According to HISS+SOC, Ta<sub>4</sub>Cr<sub>3</sub> (space group P6/mmm, No. 191) (+3.6% strain along the [0001] axis, no transverse cell relaxation) has a computed band gap of 0.00 eV.

At the MS2 level, Al<sub>2</sub>ZrO<sub>5</sub> (space group Cmcm, No. 63) (under biaxial strain of +1% in the (001) plane) shows a computed band gap of 5.14 eV.

According to HSE06 hybrid DFT, ZrPdNiGa (space group F-43m) has a computed band gap of 0.00 eV.

At the DD-r2SCANH level, KHI2 (space group I4/mcm) (-1.5% biaxial strain in the (001) plane) shows a computed band gap of 5.89 eV.

According to r2SCAN meta-GGA, Mg<sub>2</sub>Sc<sub>2</sub>Pt<sub>4</sub>B (space group I4/mmm, No. 139) has a computed band gap of 0.00 eV.

At the r2SCANh level, Al3BN2P2 (space group P-4m2) shows a computed band gap of 1.23 eV.

According to HSE06 hybrid DFT, InFeF<sub>6</sub> (space group P-1, No. 2) (uniaxial strain ∥ [11-20]: -1.5%) has a computed band gap of 5.11 eV.

At the HISS level, AuSn<sub>2</sub>Sb (space group C2/m, No. 12) shows a computed band gap of 0.00 eV.

At the HSE06 hybrid DFT level, LaZrBiO6 (space group P312) shows a computed band gap of 3.43 eV.

At the EV93 level, Hf<sub>2</sub>NbC<sub>2</sub>N (space group I4mm, No. 107) (in the Hf<sub>2</sub>ZrC<sub>2</sub>N lattice) shows a computed band gap of 0.00 eV.

According to r2SCAN meta-GGA, MoNb (space group Fd-3m, No. 227) has a computed band gap of 0.00 eV.

At the HISS level, ZnIn2Se4 (space group P-42m) (-1% biaxial strain in the (001) plane) shows a computed band gap of 2.31 eV. Experiment gives unstrained ZnIn2Se4 (defect chalcopyrite, I-4) a band gap of 1.82 eV (photoelectric).

According to HSE06 hybrid DFT, Y<sub>3</sub>ZnAlIn (space group I4/mmm, No. 139) has a computed band gap of 0.00 eV.

At the DFT-LDA level, ordered In<sub>1.5</sub>Al<sub>0.5</sub>S<sub>3</sub> (space group Cm, No. 8) (shear strain of +2.4% between the [100] and [010] directions) (remark: doubtful: the cells may differ in a second way, such as a distortion that only some of them made, so their differences needn't come from the stated change) shows a computed band gap of 0.61 eV.

According to HSEsol, CoNi<sub>3</sub>Pt<sub>2</sub> (space group P3m1, No. 156) has a computed band gap of 0.00 eV.

At the DD-RSH-CAM+SOC level, Pb4ZnS4Se (space group R3m) shows a computed band gap of 0.70 eV.

According to DFT-LDA, V<sub>7</sub>Cu (space group Im-3m, No. 229) has a computed band gap of 0.00 eV.

At the PBEsol+DMFT level, ZrHfNbN<sub>3</sub> (space group P3m1, No. 156) shows a computed band gap of 0.00 eV.

According to DFT (PBEsol), PdCuS<sub>2</sub> (space group Pmna, No. 53) has a computed band gap of 0.00 eV.

According to rVV10, LuHBr (space group R-3m, No. 166) (in the LuHCl lattice) has a computed band gap of 0.00 eV.

According to TASK, Sr<sub>2</sub>HfS<sub>4</sub> (space group Pbam, No. 55) has a computed band gap of 2.63 eV.

According to PBEsol0, HfS<sub>2</sub> (space group Pca2<sub>1</sub>, No. 29) has a computed band gap of 2.54 eV. As measured, HfS2 (P-3m1) has a band gap of 1.96 eV (n-type).

At the DFT-LDA level, Pb<sub>3</sub>Sn<sub>3</sub>Se<sub>2</sub>S<sub>4</sub> (space group P1, No. 1) shows a computed band gap of 0.51 eV.

At the HSE06 hybrid DFT level, FeGa2Si (space group P63/mmc) (-2.4% biaxial strain in the (0001) plane) shows a computed band gap of 0.00 eV.